Calculations on monoclinic VPt2Sb3 [Cm] with r2SCAN+rVV10 yield a formation energy of -0.47 eV per atom.
Calculations on Ni2CuC2 [P4/mbm] with r²SCAN yield a formation energy of 0.52 eV per atom.